{"formula": "WC on InAs(110)", "xc": "r²SCAN", "interface energy [J/m²]": 2.29}
{"formula": "film of Al(111) on AlSb(111)B, coincidence cell 3", "xc": "r2SCAN+rVV10", "remark": "this method failed a lab check: work of separation", "work of separation [J/m²]": 1.05}
{"formula": "amorphous Zr0.6Al0.4O1.8 on 4H-SiC", "xc": "dielectric-dependent PBE0", "remark": "a learned potential made the glass", "computed insulator gap [eV]": 6.08}
{"formula": "interface of β-(InxGa1−x)2O3 (x = 0.125) with β-(AlxIn1−x)2O3 (x = 0.75) grown on β-In0.25Ga1.75O3(−201)", "xc": "a dielectric-dependent hybrid with spin–orbit coupling", "remark": "this method failed a lab check: barrier for holes", "hole barrier from the first layer into the second [eV]": 0.256}
{"formula": "film of hexagonal Co(0001) on InF3(0001)", "xc": "r2SCAN+rVV10", "shortest distance across [Å]": 2.01, "interface dipole [eV]": -0.747}
{"formula": "film of Na2S(111) on Si(100), coincidence cell 2", "xc": "r2SCAN+rVV10", "work of separation [J/m²]": 0.757, "shortest distance across [Å]": 2.25, "interface dipole [eV]": -3.09}
{"formula": "film of AuSn(10-11) on SrS(100)", "xc": "r2SCAN+rVV10", "remark": "this method failed a lab check: work of separation", "work of separation [J/m²]": 0.771}
{"formula": "interface of InxAl1−xAs (x = 0.5625) with InxGa1−xSb (x = 0.3125) grown on AlAs0.25Sb0.75(001)", "xc": "HSE06 with spin–orbit coupling", "electron barrier from the first layer into the second [eV]": 0.304, "hole barrier from the first layer into the second [eV]": -0.952, "computed first layer's gap [eV]": 1.03, "computed second layer's gap [eV]": 0.383}
{"formula": "Fm-3m KCl(100) on F-43m GaAs(110)", "xc": "r2SCAN+rVV10 with HSE06 band edges", "valence offset (film less substrate) [eV]": -2.94, "conduction offset (film less substrate) [eV]": 2.35}
{"formula": "KYC3", "sg": "Pmmn", "xc": "r²SCAN", "mass that the first step takes up as Mg [%]": 162.5}
{"formula": "tetragonal Zr5Te4", "sg": "I4/m", "xc": "r²SCAN", "shear modulus [GPa]": 35, "Young's modulus [GPa]": 90}
{"formula": "film of BaO(100) on Sr2ZnN2(001), coincidence cell 2", "xc": "r2SCAN+rVV10", "work of separation [J/m²]": 0.424, "shortest distance across [Å]": 2.71, "interface dipole [eV]": -0.153}